Calculated properties

Task: estimate the GGA-PBEsol result for K₂NaO₈V [I4̄2m].
Answer: minimum optical phonon frequency ω_min at the Γ point (imaginary modes negative) 44.51 cm-1

Q: What does MACE-MPA-0 (machine-learned potential) give for AsCuNaO₄ [I4̄]?
A: The minimum optical phonon frequency ω_min at the Γ point (imaginary modes negative) is 80.41 cm-1.

Task: estimate the PET-MAD-S 1.6 (machine-learned potential) result for AlNaS₂ [R3̄m].
Answer: minimum optical phonon frequency ω_min at the Γ point (imaginary modes negative) -105.4 cm-1

Q: What does PET-OMat-S (machine-learned potential) give for Al₅P₄Sb [I4̄m2]?
A: The minimum optical phonon frequency ω_min at the Γ point (imaginary modes negative) is 65.33 cm-1, the average κL at 300 K is 26.35 W/m·K, the κ_lat ⊥ c at 300 K is 33.58 W/m·K and the Tr(κL)/3 at 300 K with zero isotopic mass variance is 26.50 W/m·K.

Q: What does DFT-LDA give for SiTe₂ [Ibam]?
A: The minimum optical phonon frequency ω_min at the Γ point (imaginary modes negative) is 47.47 cm-1.

Q: What does rVV10 give for AlBiIS₄Sb [Cm]?
A: The minimum optical phonon frequency ω_min at the Γ point (imaginary modes negative) is 42.52 cm-1.

Q: What does PET-OMat-S (machine-learned potential) give for Cr2Ir [Cmcm] (+2.25% shear strain between [100] and [010])?
A: The minimum optical phonon frequency ω_min at the Γ point (imaginary modes negative) is 98.95 cm-1.

Q: What does r²SCAN give for MgInBr2Cl [P4/mmm] (+3% uniaxial strain along [110])?
A: The minimum optical phonon frequency ω_min at the Γ point (imaginary modes negative) is -32.99 cm-1.

Task: estimate the SevenNet-0 (machine-learned potential) result for NSc₆Y₂ [Fm3̄m].
Answer: minimum optical phonon frequency ω_min at the Γ point (imaginary modes negative) -374.4 cm-1

Task: estimate the rVV10 result for Mo₄S₃SeTe₄ [P3m1] (under biaxial strain of +1.6% in the (0001) plane).
Answer: minimum optical phonon frequency ω_min at the Γ point (imaginary modes negative) 14.78 cm-1

Q: What does BLYP+D3(BJ)-ATM give for BeZn3Te4 [P-43m] (-1.5% biaxial strain in the (001) plane)?
A: The minimum optical phonon frequency ω_min at the Γ point (imaginary modes negative) is 51.26 cm-1, the relative permittivity εr (electronic contribution, averaged over directions) is 8.358, the mean long-wavelength refractive index is 2.891 and the birefringence (ne − no) is 0.038.

Q: What does MACE-MPA-0 (machine-learned potential) give for CoMoTiV [F4̄3m]?
A: The minimum optical phonon frequency ω_min at the Γ point (imaginary modes negative) is 159.6 cm-1.

Task: estimate the GGA-PBEsol result for Pb2Ge3C [Imm2].
Answer: minimum optical phonon frequency ω_min at the Γ point (imaginary modes negative) 19.32 cm-1

Q: What does r²SCAN give for In₂Te₅ [I4/m] (-4.5% biaxial (001) strain at constant perpendicular cell length)?
A: The minimum optical phonon frequency ω_min at the Γ point (imaginary modes negative) is 43.73 cm-1, the relative permittivity εr (electronic contribution, averaged over directions) is 13.79 and the mean long-wavelength refractive index is 3.714.

Task: estimate the GGA-PBEsol result for B₄InN₃P₂ [Imm2].
Answer: minimum optical phonon frequency ω_min at the Γ point (imaginary modes negative) -118.0 cm-1

Task: estimate the GGA-PBEsol result for AgPtW [P4/nmm] (under biaxial strain of -1.2% in the (001) plane).
Answer: minimum optical phonon frequency ω_min at the Γ point (imaginary modes negative) 47.49 cm-1